Simulation summary

compound  symmetry  system  theory  remark  Fermi contact term for ⁶⁹Ga [MHz]  axial hyperfine coupling constant b of ⁶⁹Ga (with A∥ = a + 2b) [MHz]
wurtzite GaN  P63mc  Li on Ga's site next to Mg on Ga's site, charge -1, spin 1, about Cs symmetry, nucleus: Ga with 4 N at 1.92 to 1.96 Å, 5.13 Å from the atom with the most spin  HSE  the isotropic part lacks core polarization  -47.7  1.23